DFT results

| Compound | Symmetry | System | Functional | Energy of substitution [eV] |
|---|---|---|---|---|
| Ti-Ru compound Ti₃Ru | Cmcm, #63 | nickel-on-ruthenium substitution, 1 of 8 replaced | r2SCAN+rVV10 | 0.97 |
| Ti₂PtNiCu₂Al₂ | P-4m2, #115 | manganese-on-titanium substitution, 1 of 8 replaced | PET-OMat-S (machine-learned potential) | 1.07 |